First-principles data

Within PBEsol, TaV₄W [F4̄3m] is found to have a volume of 14.2 Å^3/atom. Within r2SCAN, NbZr5N6 [P4/mmm] is found to have an electronic density of states near the Fermi level (within about 0.4 eV) of 0.350 states/eV per atom.